| Crystal | Space group | Method | Remark | Energy of formation [eV per atom] |
|---|---|---|---|---|
| In2Al3As2Sb3 | R3m | r²SCAN | - | -0.33 |
| Cd1 Hg2 Mg1 Te4 | I-4 | DFT-LDA | doubtful: it includes the strain energy of another functional's geometry | -0.36 |
| Au8Al | I4/mmm | SevenNet-l3i5 (machine-learned potential) | - | -0.12 |
| Ag1 Br6 Na2 Tl1 | R3 | DFT-LDA | - | -1.13 |
| Ag1 Ir1 Pt1 Sc1 | F-43m | PET-MAD-S 1.6 (machine-learned potential) | - | -0.50 |
| TaTiC | Pmmn | DFT-LDA | doubtful: it includes the strain energy of another functional's geometry | -0.59 |
| Hf2ZrTi3Nb3Ga3 | Cmm2 | GGA-PBEsol | - | -0.28 |
| Br2 H3 I1 Se3 Th3 | Cm | MS0 | doubtful: it includes the strain energy of another functional's geometry | -1.46 |
| Al2CO | R-3m | r²SCAN | - | -1.49 |
| K1 La2 Nb1 O6 | C2/m | GGA-PBEsol | - | -3.09 |
| ReB2-type RuB2 | P63/mmc | r²SCAN | - | -0.30 |
| Al1 In1 Te2 | I4/mcm | GGA-PBEsol | - | -0.35 |